DFT results

Compound & Space group & Case & Theory & Remark & Result \\
\hline
reaction Ru(tmm)(CO)3* → Ru(CO)3* + tmm* on Ru(0001) precovered with 10.1 H per nm² & - & 1.59 nm² cell, tmm: trimethylenemethane & harmonic transition-state theory on r²SCAN+rVV10//rev-vdW-DF2 & the same calculation in rev-vdW-DF2 missed its lab check on clean surfaces' barriers; an adsorbed state may be short-lived; the search may have missed a lower arrangement of the layer; DFT didn't follow the whole path; may be too fast, as any rise to the separated fragments isn't counted & 200 °C forward rate constant, log10(k/s⁻¹) 8.7; 300 °C forward rate constant, log10(k/s⁻¹) 9.4; 400 °C forward rate constant, log10(k/s⁻¹) 9.9 \\
indium gallium zinc oxide (ZnInGaO$_{4}$) & R3m & Sn$_\text{Zn}$ center & HSE & - & nearest-neighbour distance d$_{NN}$ of Sn (neighbour: O), charge +2 1.97 Å; distance of the Sn atom from the lattice site, charge +2 0.08 Å \\
P + Sb system (two neutral atoms in free space) & - & lowest unrestricted SCF solution located & scalar-relativistic r²SCAN & the basis may hold a barely bound electron too tightly & excess of α over β electrons at an interatomic distance of 0.4 Å 2 \\
In$_{2}$O$_{3}$ with an amorphous structure & - & In atom (bonded to 6 O at 2.08 to 2.50 Å), defect-free quenched configuration #1 & r²SCAN with semicore states & such values missed their lab check, which had only other elements; a learned potential made the glass & ¹¹⁵In quadrupole coupling C_Q (eQV_zz/h) 207 MHz \\
amorphous In-Ga-Zn-O (In:Ga:Zn = 2:1:2) & - & Zn atom (neighbours O at 1.97, 2.03, 2.03 and 2.09 Å; nearest metal In at 2.90 Å; 2.15 Å from the defect) at an O vacancy (charge +2; the missing O was bonded to 1 Ga and 3 Zn; nearest metals Ga at 2.1 Å, Zn at 2.2 Å, Zn at 2.3 Å, Zn at 2.7 Å and Zn at 3.2 Å) & HSE06 on r²SCAN geometries & such values missed their lab check; a learned potential made the glass; includes a lasting rearrangement of the glass & ⁶⁷Zn NQCC (C_Q) -18.4 MHz; asymmetry parameter of the nuclear quadrupole interaction 0.78 \\
thermal ALD of Mo on Mo(110) from Mo((CH3)3CN)2(N(CH3)2)2, then CH3CH2I, then H2 & - & doses: 10 Pa for 2 s then 100 Pa for 10 s then 100 Pa for 10 s, with 5 s purges & a mean-field microkinetic model on optB88-vdW//rev-vdW-DF2 (worse than guessing on published processes) & this model missed its lab check; the model has no sink for the precursor's carbon, so any that stays limits growth; no growth of Mo, with solid C favoured; that may be false, as this functional puts deposition too far uphill & net per-cycle Mo growth at 100 °C 0.00 atoms/nm²; net per-cycle Mo growth at 200 °C 0.00 atoms/nm²; net per-cycle Mo growth at 300 °C 0.00 atoms/nm²; net per-cycle Mo growth at 400 °C 0.00 atoms/nm² \\
gaseous Zn(OAc)⁻ & - & singlet, rearranged, anion of: (acetato)zinc & ωB97X-D3(BJ) & - & minimum interatomic separation between Zn and O 2.176 Å \\
the gas-phase dissociation CrO2HEt → Cr(O)HEt + O & - & - & PBE0-D3(BJ)//ωB97X-D3(BJ) & not checked against measurements; the double hybrid and the other functionals disagree & ΔE$_{diss}$(0 K) 4.85 eV \\
Cu3AsS4 & P-43m & r2SCAN structure & HSE & - & v$_{F}$ (Fermi-surface average) 3.80 ×10⁵ m/s \\
Ir & Fm-3m & slip by 1/6[11-2] on (111), under 2% compressive biaxial strain in the plane & LDA on r²SCAN geometries & not checked against measurements & unstable stacking fault energy γ$_{usf}$ with relaxation only normal to the slip plane 733 mJ/m²; generalised stacking fault energy at complete slip, with relaxation restricted to the normal direction 414 mJ/m² \\
dissociative electron attachment to gas-phase TiCl(NH$_{2}$)$_{3}$ producing TiCl(NH$_{2}$)$_{2}$⁻ and NH$_{2}$ & - & - & ωB97M-V//ωB97X-D3(BJ) & not checked against measurements; unsure, as CCSD(T) disagrees; a ground state's spin is unsure & thermochemical threshold at 0 K 2.85 eV \\
bond-switch-generated a-SiO$_{2}$ of normal density & - & one H2 molecule, at the migration bottleneck of one glass model, inside a ring with 9 Si and 9 O members, centred 2.13 Å from the nearest atom before gas insertion, tightest contact 2.24 Å from guest H to host O & r²SCAN on r²SCAN+rVV10 geometries & the same calculation in r2SCAN+rVV10 missed its lab check on average over such films; the glass is a bond-switching model & percolation barrier for permeation through the glass, measured from the free gas 0.50 eV; percolation barrier for diffusion through the glass, measured from the deepest site 0.54 eV \\
copper (Cu) & Fm$\bar{3}$m & unsupported Ø 0.92 nm nanowire with [100] axial orientation, made, 21-atom repeat unit, axial transport at 300 K & r²SCAN & not checked against measurements & ballistic conductance for a Fermi level shift of -0.2 eV 8.96 G₀; ballistic conductance for a Fermi level shift of -0.1 eV 9.74 G₀; ballistic conductance for a Fermi level shift of +0.1 eV 10.2 G₀; ballistic conductance for a Fermi level shift of +0.2 eV 8.18 G₀ \\
three-Ga-backed N dangling-bond trap near the SiO$_2$-on-GaN(1$\bar{1}$00) interface & - & 0.7 Å into the GaN from interface 2, total charge 0, reaction: N• + H2 → N-H + H & HISS + transition-state theory with a kT/h prefactor & one path at one site in one model; not checked against measurements & log10 of the forward rate constant (s⁻¹) from the ZPE-corrected barrier at 125 °C 9.4; log10 of the forward rate constant (s⁻¹) from the ZPE-corrected barrier at 400 °C 11.1; log10 of the reverse-reaction rate per second with zero-point vibrational energy correction, 125 °C 3.9; log10 of the reverse-reaction rate per second with zero-point vibrational energy correction, 400 °C 7.8 \\
rutile stannic oxide & P4$_{2}$/mnm & N$_\text{O}$–F$_\text{O}$ center, most favourable atomic arrangement for each defect charge & r²SCAN & the supercell may bias an open shell's anisotropy; not checked against measurements & dΔE_f/dε for (001) in-plane biaxial strain (positive in tension), q = +1, ε$_{F}$ = 0 at the VBM -36 meV/%; strain derivative of the defect formation energy under uniaxial tension along [100], charge state +1, Fermi level at the VBM -7 meV/% \\
decomposition of chemisorbed or physisorbed CH$_{3}$N to surface-bound CH$_{2}$N and H on Ni/Si-terminated NiSi(111) & - & - & RPBE//rev-vdW-DF2 & - & intrinsic activation energy of the surface step, from the adsorbed reactant 1.11 eV \\
metallic rhodium (Rh) & Fm$\bar{3}$m & substrate-free layer, 1.14 nm thick, parallel to the (100) plane, 6 atomic layers thick, top surface covered by an ordered hydrogen overlayer at 6.9 atoms nm⁻², T = 300 K, current ∥ [001] & RPBE on rescaled r²SCAN geometries & not checked against measurements & ballistic conductance per unit width 21.6 G₀/nm; ballistic conductance per unit cross-sectional area 1.45 ×10¹⁵ S/m²; ballistic conductance per area normalized to the bulk value 0.622; bulk-normalized conductivity (CRTA, same τ as bulk) 0.415; ballistic conductance ratio G/G$_{clean}$ (same crystallographic direction) 0.787 \\
gas-phase reaction Zn(NEtMe)2 + H2O → Zn(NEtMe)(OH) + HNEtMe & - & - & transition-state theory on CCSD(T)//PBE0-D3(BJ) & not checked against measurements; the saddle lies below the separated products; the reactants first form a complex; the barrier from the reactants' complex may be much higher & decadic logarithm of the rate per molecule (s⁻¹) at T = 200 °C with 100 Pa of the co-reactant 5.1; decadic logarithm of the rate per molecule (s⁻¹) at T = 300 °C with 100 Pa of the co-reactant 4.6; decadic logarithm of the rate per molecule (s⁻¹) at T = 400 °C with 100 Pa of the co-reactant 4.3 \\
4H-silicon carbide & - & Rh$_\text{Si}$ center, Si_h site, net magnetic moment 1 μB when the charge is 0 and 2 μB when it is -1 & r²SCAN & - & mass-weighted displacement ΔQ between charge states 0 and -1 0.69 amu^½ Å; maximum atomic displacement between charge states 0 and -1 0.08 Å \\
He + Cd system (two neutral atoms in free space) & - & lowest-energy state found, classical scattering from the repulsive branch, as a function of c.m. collision energy & scalar-relativistic PBE0 & not checked against measurements & σ$_{MT}$(E = 100 eV) 1.68 Å²; σ$_{MT}$(E = 300 eV) 0.831 Å²; σ$_{MT}$(E = 1000 eV) 0.347 Å²; σ$_{MT}$(E = 3000 eV) 0.127 Å² \\
diamond cubic silicon & Fd$\bar{3}$m & Re$_\text{Si}$ center, charge state -1 & r²SCAN + T-matrix & not checked against measurements & resonance frequency for phonon scattering 2.4 THz \\
gas-phase dissociative electron attachment e⁻ + Hf(NEtMe)3 → Hf(NEtMe)2⁻ + NEtMe & - & - & PBE0-D3(BJ)//ωB97X-D3(BJ) & not checked against measurements & thermochemical threshold at 0 K 3.72 eV \\
baddeleyite (zirconium oxide) & - & H$_\text{i}$–Al$_\text{Zr}$ center, charge 0, atom: O with 1 H at 0.97 Å, 1 Al at 2.13 Å and 2 Zr at 2.32 Å, 1.0 Å from the defect & r²SCAN ΔSCF & such values missed their lab check & oxygen 1s core-electron binding energy minus its value at the same site in the defect-free lattice 1.97 eV; O 1s XPS chemical shift vs. the mean of all oxygen sites in the defect-free crystal 1.74 eV; initial-state component of the oxygen 1s XPS chemical shift, referenced to the same crystallographic site in the defect-free host 1.15 eV; final-state contribution to the O 1s core-level shift relative to the same site in the perfect crystal 0.82 eV \\
4H-SiC (P63mc) with Sb on 2.78% of the C sites (1.3×10²¹ cm⁻³) & - & periodic array of neutral dopants, site beside 4 Si (hexagonal), at the undoped r2SCAN lattice, site symmetry 3m, no spin-orbit coupling & TASK on r²SCAN geometries & not checked against measurements; another form is close in energy, and other methods may prefer it; the mass is rough, as the band is strongly mixed & zone-folding-corrected Fermi velocity ratio v$_{F}$(doped)/v$_{F}$(undoped band) 0.96 \\
dissociation of an isolated MoO$_{2}$ molecule into MoO and O⁻ upon capture of a free electron & - & - & ωB97M-V//ωB97X-D3(BJ) & not checked against measurements & thermochemical threshold at 0 K 4.78 eV \\
β-Si3N4 & P63/m & Mn on Si's site, charge +1, spin 1, about Cs symmetry, nucleus: Si with 4 N at 1.72 to 1.78 Å, 3.02 Å from the atom with the most spin & HSE & - & atomic spin population (Voronoi partitioning) 0.006 electrons; net s-electron spin within the atom's projector augmented-wave sphere 0.002 electrons; p-orbital spin population in the atom's PAW sphere 0.004 electrons \\
alpha-aluminium oxide & R$\bar{3}$c & C$_\text{Al}$ center, charge state +1, C relaxed off-center & GGA-PBEsol & - & d(C–O) for the 3 closest O neighboring C or its starting site 1.31 Å; longitudinal force constant between C and each of the 3 nearest O atoms neighboring it or its starting site 29.6 eV/Å²; d(C–O) for the 4th–6th nearest O atoms among those neighbouring C or its original site 2.76 Å; radial force constant for the 4th to 6th shortest C–O contacts (counting O atoms neighbouring C or its unrelaxed site) -0.9 eV/Å² \\
Ca2Cu & Pnma & r2SCAN structure, axes b < a < c & PBEsol + Boltzmann transport with a constant mean free path & not checked against measurements; without dispersion, so weakly bound layers or chains may lie too far apart & [ρ(B) − ρ(0)]/ρ(0) (orbital, B ⊥ J, mean of three axes, Bλ = 100 T nm) 4.2 %; [ρ(B) − ρ(0)]/ρ(0) (orbital, B ⊥ J, mean of three axes, Bλ = 1000 T nm) 93 %; longitudinal Lorentz-force magnetoresistance Δρ/ρ$_{0}$ (three-axis mean, B × mean free path = 100 T nm) 1.5 %; longitudinal Lorentz-force magnetoresistance Δρ/ρ$_{0}$ (three-axis mean, B × mean free path = 1000 T nm) 29 % \\
Mo-site Ir in free-standing 2H-MoSe$_{2}$ single layer & - & - & dielectric-dependent range-separated hybrid r²SCAN & - & q at E$_{F}$ = E$_{VBM}$ + E$_{g}$/2 0.00 e; upper end of the range of stable charges 2 e; minimum stable charge state -1 e \\
CH$_{3}$NCH$_{2}$ adsorbed on the (131) surface of C54-phase TiSi$_{2}$ with mixed Si/Ti termination (lattice parameters a < b < c) & - & - & r²SCAN+rVV10//rev-vdW-DF2 & the same calculation in rev-vdW-DF2 missed its lab check on binding energies & harmonic-oscillator adsorption free energy at 10 Pa, 200 °C -0.98 eV; harmonic-oscillator adsorption free energy at 10 Pa, 300 °C -0.69 eV; harmonic-oscillator adsorption free energy at 10 Pa, 400 °C -0.41 eV \\
zirconium mononitride (ZrN) & Fm$\bar{3}$m & Ag$_\text{i}$ diffusion & r²SCAN & - & Bader atomic charge of silver in the transition-state configuration 0.12 e; magnetic moment of Ag at the transition state 0.0 μ_B; defect relaxation volume in the saddle-point configuration 26.5 Å3; closest Ag-N contact in the saddle-point configuration 1.98 Å; closest Ag-Zr contact in the saddle-point configuration 2.31 Å \\
gas-phase dissociative ionization e⁻ + CuH(hfac) → Cu(hfac) + H⁺ + 2 e⁻ & - & hfac: hexafluoroacetylacetonato & B2GP-PLYP-D3(BJ)//ωB97X-D3(BJ) & not checked against measurements & thermochemical threshold at 0 K 14.62 eV \\